According to PET-OMat-S (machine-learned potential), the Ba-Hf-Au-Ga compound BaHfAu2Ga2 (P-6m2, No. 187) has a min. optical phonon freq. at Γ (imag. as negative) of 53.50 cm⁻¹.

At the DFT-PBEsol level, the lanthanum iridium hydride LaIrH6 (R-3m, No. 166) (+2.4% (11-20) biaxial strain) shows an ε(0) of 32.

According to vdW-DF3-opt1, the Ru-Ag-Zn compound RuAgZn2 (P4/mmm, No. 123) has a volume of 14 Å^3/atom.

According to DFT-HSE06, the silver zinc indium selenide AgZn2InSe4 (I-42m, No. 121) has a conduction-band effective mass of 0.12 m_e.

According to TASK, CoPdAg2In (P3m1) (+1.6% biaxial strain in the (0001) plane) has a density of states N(E) averaged over approximately EF ± 0.2 eV of 0.487 states/eV per atom, a spin polarization P close to the Fermi level of -31.11 % and a max. atomic spin moment ms of 2.210 Bohr magnetons.

According to r2SCAN+SOC, the strontium zinc copper arsenide SrZnCu2As2 (P-3m1, No. 164) has a density of states N(E) averaged over approximately EF ± 0.2 eV of 0.088 states/eV per atom.

According to PET-MAD-S 1.6 (machine-learned potential), the yttrium scandium indium nitride Y2ScInN4 (P4/mmm, No. 123) (remark: without LO-TO splitting) has a highest optical phonon frequency at Γ of 489 cm⁻¹.

At the DFT-PBEsol level, the nickel palladium silicide Ni2PdSi2 (P4/mbm, No. 127) shows a volume of 12 Å^3/atom.